Calculated properties

S1 Te2 Zn3 (I4̄m2) by GLLB-SC -> hole eff. mass (directional harmonic avg.) 0.260 m_0
Ag2 Al1 Ga1 Te4 (I4̄) by PBEsol -> hole eff. mass (directional harmonic avg.) 0.156 m_0, polycrystalline shear modulus in the Voigt-Reuss-Hill approximation 17.83 GPa, E_VRH 47.76 GPa, ω_max(Γ) of the simulation cell 297.8 cm⁻¹, mixing energy relative to AgGaTe₂ and AgAlTe₂ in the I4̄2d structure 0.956 meV atom⁻¹, Poisson's ratio from the Hill-averaged bulk and shear moduli 0.340
geikielite (MgTiO₃) (R3̄) by r2SCAN (remark: doubtful) -> hole eff. mass (directional harmonic avg.) 2.478 m_0
Pb1 S2 Se1 Zn2 (I4̄m2) by PBEsol -> hole eff. mass (directional harmonic avg.) 0.387 m_0
Li2PdO2 (Immm), -0.75% uniaxial strain along [010] by LAK (remark: doubtful) -> hole eff. mass (directional harmonic avg.) 2.403 m_0
zinc-blende BAs by PBE+D4 -> hole eff. mass (directional harmonic avg.) 0.233 m_0
YInN2 (P3m1) by r2SCAN (remark: doubtful) -> hole eff. mass (directional harmonic avg.) 1.681 m_0
half-Heusler LiMgAs, external pressure of 5 GPa by MS2 -> hole eff. mass (directional harmonic avg.) 0.346 m_0
ordered Mg₀.₅Hg₀.₅S (P4̄m2) by MS2 -> hole eff. mass (directional harmonic avg.) 0.426 m_0
ordered NaBr₀.₇₅Cl₀.₂₅ (Pm3̄m) by PBE -> hole eff. mass (directional harmonic avg.) 1.034 m_0
S4 Sr1 W1 (I4₁/a) by PBE -> hole eff. mass (directional harmonic avg.) 1.468 m_0
ilmenite-type MgGeO3 (R-3), at 12 GPa by LDA -> hole eff. mass (directional harmonic avg.) 1.939 m_0
zinc-blende AlAs (F-43m), +0.5% uniaxial strain along [001] by LDA -> hole eff. mass (directional harmonic avg.) 0.222 m_0
β-Li₃Sb, biaxial ε_∥ = -1.6%, (001) plane by PBEsol+D3(BJ) -> hole eff. mass (directional harmonic avg.) 0.258 m_0, elastic strain energy 1.613 meV atom⁻¹, average in-plane stress (tensile positive) -0.991 GPa
ordered In₀.₅Al₀.₅N (R3m) by PBE -> hole eff. mass (directional harmonic avg.) 0.346 m_0
K2PdF4 (P4/mmm) by r2SCAN (remark: doubtful) -> hole eff. mass (directional harmonic avg.) 1.483 m_0
Al1 As3 Ga2 (I4̄m2), +0.75% uniaxial deformation along [100] by PBE -> hole eff. mass (directional harmonic avg.) 0.132 m_0
ordered Cd₀.₅Zn₀.₅S (P3m1) by PBEsol -> hole eff. mass (directional harmonic avg.) 0.383 m_0, polycrystalline shear modulus in the Voigt-Reuss-Hill approximation 23.02 GPa, E_VRH 62.09 GPa, elastic stiffness c11 96.33 GPa, elastic stiffness c12 52.98 GPa
zinc-blende BP (F4̄3m), +2.4% equibiaxial strain in (001), other strain components zero by PBEsol -> hole eff. mass (directional harmonic avg.) 0.266 m_0, elastic strain energy 16.02 meV atom⁻¹, average in-plane stress (tensile positive) 9.330 GPa
ScInN2 (P-4m2), +0.5% biaxial strain in the (001) plane by rSCAN -> hole eff. mass (directional harmonic avg.) 1.152 m_0, elastic strain energy 0.053 meV atom⁻¹, average in-plane stress (tensile positive) 0.748 GPa
rutile SnO₂ by PBE+SOC -> hole eff. mass (directional harmonic avg.) 1.427 m_0
LiGaS2 (I-42d) by PBEsol -> hole eff. mass (directional harmonic avg.) 0.583 m_0, polycrystalline shear modulus in the Voigt-Reuss-Hill approximation 21.48 GPa, E_VRH 55.97 GPa, elastic stiffness c11 66.71 GPa, elastic stiffness c12 30.85 GPa
Al3P2Sb (I-4m2), on the lattice of Ga3P2Sb by TASK (remark: doubtful) -> hole eff. mass (directional harmonic avg.) 0.372 m_0
ZrGeO4 (I41/a) by PBEsol (remark: doubtful) -> hole eff. mass (directional harmonic avg.) 1.429 m_0
half-Heusler ScNiSb by r2SCAN -> hole eff. mass (directional harmonic avg.) 0.319 m_0
Al1 B1 N2 (R3m) by PBEsol (remark: doubtful) -> hole eff. mass (directional harmonic avg.) 0.698 m_0
half-Heusler TiNiSn (F-43m), at 7.5 GPa by r2SCAN -> hole eff. mass (directional harmonic avg.) 0.850 m_0
cubic InP (F4̄3m), -1.2% uniaxial deformation along [111] by PBE -> hole eff. mass (directional harmonic avg.) 0.101 m_0, elastic strain energy 1.221 meV atom⁻¹, uniaxial stress (tension positive) -1.215 GPa [experimental value: unstrained InP (F-43m): hole mass = 0.4 m_e (averaged)]
δ-HAlO₂ (Pmn2₁), biaxial ε_∥ = -1.5%, (001) plane by PBEsol (remark: doubtful) -> hole eff. mass (directional harmonic avg.) 1.145 m_0
3C-SiC by GLLB-SC -> hole eff. mass (directional harmonic avg.) 0.469 m_0 [experimental value: hole mass = 0.45 m_e (3C)]
InAlSb2 (P-4m2), on the lattice of GaAlSb2 by r2SCAN -> hole eff. mass (directional harmonic avg.) 0.166 m_0
antifluorite Li₂Se, external pressure of 1.5 GPa by PBEsol -> hole eff. mass (directional harmonic avg.) 0.547 m_0, polycrystalline shear modulus in the Voigt-Reuss-Hill approximation 28.61 GPa, E_VRH 69.71 GPa, elastic stiffness c11 75.32 GPa, elastic stiffness c12 24.26 GPa